Computed values

Sb₃B₅N₈ in #156 (on the lattice of Al3B5N8) was studied in vdW-DF, where its density of states within about 0.4 eV of the Fermi energy equals 0.143 states/eV per atom. MoTaTi₂Se₈ in #25 (+1.2% biaxial strain in the (010) plane) was studied in rev-vdW-DF2, where its density of states within about 0.4 eV of the Fermi energy equals 0.543 states/eV per atom, its strain energy per atom equals 3.246 meV per atom and its avg. in-plane stress (+ = tension) equals 2.064 GPa. ZrHf₃Se₃STe₄ in #8 (-0.8% uniaxial strain along [010]) was studied in LDA, where its density of states within about 0.4 eV of the Fermi energy equals 0.238 states/eV per atom. Mo3P in I-42m (-2.25% uniaxial strain along [001]) was studied in PBEsol, where its density of states within about 0.4 eV of the Fermi energy equals 0.685 states/eV per atom, its strain energy per atom equals 7.839 meV per atom and its applied uniaxial stress (σ > 0 for tension) equals -7.823 GPa. CoMnSc₁₂Te₄ in #189 (+2.25% biaxial strain in the (0001) plane, other dimensions held) was studied in PBEsol, where its density of states within about 0.4 eV of the Fermi energy equals 1.048 states/eV per atom, its strain energy per atom equals 11.70 meV per atom and its avg. in-plane stress (+ = tension) equals 3.829 GPa. Within PBEsol, Ta₃Ti₃C₄Si₂ in #156 (+1.6% biaxial strain in the (0001) plane) is found to have a density of states within about 0.4 eV of the Fermi energy of 0.376 states/eV per atom. Within PBEsol, AlIn₂NSb₂ in #12 is found to have a density of states within about 0.4 eV of the Fermi energy of 0.361 states/eV per atom. BiPb₁₁ in #25 (-0.8% uniaxial strain along [001]) was studied in optB88-vdW (remark: doubtful), where its density of states within about 0.4 eV of the Fermi energy equals 0.522 states/eV per atom. Re4SSeTe6 in P3m1 was studied in PBEsol, where its density of states within about 0.4 eV of the Fermi energy equals 0.818 states/eV per atom, its spin polarization near EF equals 15.61 % and its largest atomic spin magnetic moment equals 0.547 μB. Within GFN1-xTB (tight binding), SnMo₂TiS₈ in #12 (remark: doubtful: it relaxed to a cell whose proportions differ from the given one's by over 8%) is found to have a density of states within about 0.4 eV of the Fermi energy of 0.668 states/eV per atom. Within PBE, TaNaOH₃ in #2 is found to have a density of states within about 0.4 eV of the Fermi energy of 0.124 states/eV per atom. Within PBEsol, W₂Hf₄SiGeO₁₆ in #115 is found to have a density of states within about 0.4 eV of the Fermi energy of 0.397 states/eV per atom. Within PBE, Sn₂TiZrS₈ in #10 (on the lattice of ZrTiSn2Se8) is found to have a density of states within about 0.4 eV of the Fermi energy of 0.188 states/eV per atom. NbW₂TiO₈ in #10 (+3% biaxial strain in the (010) plane, other dimensions held) was studied in PBEsol, where its density of states within about 0.4 eV of the Fermi energy equals 0.489 states/eV per atom, its strain energy per atom equals 34.86 meV per atom and its avg. in-plane stress (+ = tension) equals 16.01 GPa. Within RPBE, ordered Hf₀.₅Zr₀.₅Mn₂ in #186 (no spin) is found to have a density of states within about 0.4 eV of the Fermi energy of 1.344 states/eV per atom. Within GFN1-xTB (tight binding), Mo₂WTaS₈ in #25 (+1.2% uniaxial strain along [100]) is found to have a density of states within about 0.4 eV of the Fermi energy of 0.273 states/eV per atom, a strain energy per atom of 1.211 meV per atom and an applied uniaxial stress (σ > 0 for tension) of 1.740 GPa. Within r2SCAN, VTaSe₅ in #63 (at 6 GPa) is found to have a density of states within about 0.4 eV of the Fermi energy of 0.558 states/eV per atom. Within LDA, Tl2VCS in P-6m2 (spins alternating (10-11) planes) (remark: doubtful) is found to have a density of states within about 0.4 eV of the Fermi energy of 0.599 states/eV per atom and a largest atomic spin magnetic moment of 0.000 μB. Within PBE, Re₂ZrHfSi₂ in #189 is found to have a density of states within about 0.4 eV of the Fermi energy of 0.262 states/eV per atom and a ΔE vs. Amm2 order of -0.546 meV per atom. SnSiGe2 in Pm (+1.5% biaxial strain in the (100) plane, other dimensions held) was studied in PBE, where its density of states within about 0.4 eV of the Fermi energy equals 0.082 states/eV per atom, its strain energy per atom equals 4.815 meV per atom and its avg. in-plane stress (+ = tension) equals 1.966 GPa. NbTaTiN₃ in #12 was studied in SCAN, where its density of states within about 0.4 eV of the Fermi energy equals 0.421 states/eV per atom. Bi₂S in #164 was studied in PBE+D3(BJ), where its density of states within about 0.4 eV of the Fermi energy equals 0.368 states/eV per atom. CaPb in P4/mmm was studied in LDA, where its density of states within about 0.4 eV of the Fermi energy equals 0.395 states/eV per atom. iron in #139 was studied in LAK, where its density of states within about 0.4 eV of the Fermi energy equals 1.060 states/eV per atom and its largest atomic spin magnetic moment equals 2.581 μB. When Fe (γ (fcc), Fm-3m) is measured, the ordered moment is 0.7 μB (for Fe, approximate, metastable γ-Fe at low temperature).